Within HSE06, Os on Zr's site in monoclinic ZrO2 (P21/c) (charge +2, spin 1, about C1 symmetry, nucleus: O with 1 Os at 1.98 Å and 2 Zr at 2.13 Å, 1.98 Å from the atom with the most spin) is found to have a ¹⁷O A_iso of -4.35 MHz, an anisotropic part b of the ¹⁷O hyperfine interaction (A∥ = a_iso + 2b) of -3.85 MHz, a ¹⁷O quadrupole coupling constant of -5.73 MHz, an asymmetry parameter of the electric-field-gradient (EFG) tensor of 0.30, a spin-up minus spin-down electron count in the atom's Voronoi cell of 0.052 electrons and an atomic s spin population ρs (PAW sphere) of 0.001 electrons. Ca on Al's site next to Si on Al's site in alpha-Al2O3 (R-3c) (charge -1, spin 1/2, about C1 symmetry, nucleus: O with 1 Si at 1.75 Å and 3 Al at 1.87 to 2.15 Å, 1.75 Å from the atom with the most spin) was studied in HSE06 (remark: this charge is never the stable one), where its ¹⁷O A_iso equals -110 MHz, its anisotropic part b of the ¹⁷O hyperfine interaction (A∥ = a_iso + 2b) equals -8.34 MHz, its ¹⁷O quadrupole coupling constant equals -3.21 MHz, its asymmetry parameter of the electric-field-gradient (EFG) tensor equals 0.89, its spin-up minus spin-down electron count in the atom's Voronoi cell equals 0.057 electrons and its atomic s spin population ρs (PAW sphere) equals 0.011 electrons. Within HSE06, Ta on Hf's site next to interstitial H in HfZrO4 (Pc) (polar orthorhombic phase, Hf and Zr in alternate (001) planes, charge -1, spin 1/2, about C1 symmetry, nucleus: O with 2 Zr at 2.05 to 2.16 Å, 1 Hf at 2.06 Å and 1 Ta at 2.75 Å, 2.75 Å from the atom with the most spin) is found to have a ¹⁷O A_iso of -10.1 MHz, an anisotropic part b of the ¹⁷O hyperfine interaction (A∥ = a_iso + 2b) of -0.83 MHz, a ¹⁷O quadrupole coupling constant of -1.07 MHz, an asymmetry parameter of the electric-field-gradient (EFG) tensor of 0.89, a spin-up minus spin-down electron count in the atom's Voronoi cell of 0.011 electrons and an atomic s spin population ρs (PAW sphere) of 0.001 electrons. Nb on Hf's site next to Sc on Hf's site in monoclinic HfO2 (P21/c) (charge +1, spin 1/2, about C1 symmetry, nucleus: O with 3 Hf at 2.05 to 2.20 Å, 2.61 Å from the atom with the most spin) was studied in DD-PBE0 on HSE06 geometries, where its ¹⁷O A_iso equals -15.9 MHz, its anisotropic part b of the ¹⁷O hyperfine interaction (A∥ = a_iso + 2b) equals -14.7 MHz, its ¹⁷O quadrupole coupling constant equals -1.96 MHz and its spin-up minus spin-down electron count in the atom's Voronoi cell equals 0.085 electrons. Within PBEsol on HSE06 geometries, a vacancy–F defect pair (VMg–FO) in magnesium monoxide (charge 0, spin 1/2, about C4v symmetry, nucleus: O with 6 Mg at 2.08 to 2.14 Å, 2.94 Å from the atom with the most spin, mean of 4 alike) (remark: HSE06, which gave the structure, may spread the hole too far) is found to have a ¹⁷O A_iso of -1.16 MHz, an anisotropic part b of the ¹⁷O hyperfine interaction (A∥ = a_iso + 2b) of -6.07 MHz, a ¹⁷O quadrupole coupling constant of -0.73 MHz and a spin-up minus spin-down electron count in the atom's Voronoi cell of 0.037 electrons. Fe on Ga's site next to S on O's site in beta-Ga2O3 (C2/m) (charge +2, spin 5/2, on the O site with 3 Ga at a mean 1.91 Å and the Ga site with 6 O at a mean 2.00 Å, about C1 symmetry, nucleus: O with 3 Ga at 1.89 to 2.07 Å and 1 Fe at 2.10 Å, 2.1 Å from the atom with the most spin) was studied in DD-PBE0 on HSE06 geometries, where its ¹⁷O A_iso equals -9.15 MHz, its anisotropic part b of the ¹⁷O hyperfine interaction (A∥ = a_iso + 2b) equals -2.29 MHz, its ¹⁷O quadrupole coupling constant equals -2.24 MHz and its spin-up minus spin-down electron count in the atom's Voronoi cell equals 0.073 electrons.